Simulation summary

r2SCAN predicts that Y2Pd3Ge4 [Cmcm] (no spin) has a density of 7.71 g/cm³, a cohesive energy of 4.79 eV/atom and a states at Fermi level of 0.393 per eV per atom.
r2SCAN gives Cs3PO2S2 [Pnma] a density of 3.72 g/cm³, an energy above competing phases of 16 meV/atom and a cohesive energy of 3.92 eV/atom.
r2SCAN+U gives monoclinic yttrium nickelate perovskite a density of 6.13 g/cm³ and an energy above competing phases of -20 meV/atom.
r2SCAN+rVV10 predicts that orthorhombic Bi2SnAgCs4 [Pma2] has a density of 5.52 g/cm³, an energy above competing phases of 46 meV/atom, a cohesive energy of 2.28 eV/atom and a states at Fermi level of 0.05 per eV per atom.
r2SCAN gives hexagonal hafnium trihydride [P63/mmc] a density of 10.42 g/cm³, a cohesive energy of 3.71 eV/atom and a states at Fermi level of 0.294 per eV per atom.
r2SCAN+rVV10 predicts that monoclinic tellurium dioxide [P21/c] has a density of 4.84 g/cm³, an energy above competing phases of 99 meV/atom and a cohesive energy of 3.76 eV/atom. Experimentally, TeO2 (P41212) has a cohesive energy of 3.57 eV per atom (heats of formation). Experimentally, TeO2 (α (paratellurite), P41212) has a density of 6 g/cm³ (single crystal).
r2SCAN gives InHfF7 [Cmcm] a density of 4.89 g/cm³, an energy above competing phases of 39 meV/atom and a cohesive energy of 5.13 eV/atom.
optB86b-vdW gives ScTaS4 [P2/m] a density of 4.71 g/cm³, an energy above competing phases of 34 meV/atom and a states at Fermi level of 0.05 per eV per atom.
r2SCAN predicts that rhombohedral LuCsS2 [R-3m] has a density of 5.55 g/cm³ and a cohesive energy of 4.81 eV/atom.
r2SCAN gives hexagonal YCsO2 [P63mc] a density of 5.67 g/cm³ and a cohesive energy of 5.48 eV/atom.
r2SCAN predicts that orthorhombic SnNiTm [Pnma] has a density of 9.85 g/cm³, an energy above competing phases of -45 meV/atom and a states at Fermi level of 0.48 per eV per atom.
r2SCAN predicts that monoclinic PbP2O6 [C2] has a density of 4.24 g/cm³, an energy above competing phases of 40 meV/atom and a cohesive energy of 5.11 eV/atom. In experiments on PbP2O6 (amorphous), the density is 5 g/cm³ (melt-quenched glass).
r2SCAN+rVV10 gives cubic GaY3C [Pm-3m] a density of 5.10 g/cm³, an energy above competing phases of 8 meV/atom, a cohesive energy of 5.37 eV/atom and a states at Fermi level of 0.07 per eV per atom.
r2SCAN gives cubic MgSc3 [Pm-3m] a density of 2.70 g/cm³, an energy above competing phases of 58 meV/atom, a cohesive energy of 3.41 eV/atom and a states at Fermi level of 0.95 per eV per atom.
r2SCAN+rVV10 gives hexagonal LiNaO2 [P63/mmc] a density of 2.59 g/cm³, an energy above competing phases of -29 meV/atom and a cohesive energy of 3.54 eV/atom.
r2SCAN gives cubic Cd3La [Fm-3m] a density of 7.90 g/cm³, an energy above competing phases of 19 meV/atom, a cohesive energy of 2.14 eV/atom and a states at Fermi level of 0.38 per eV per atom.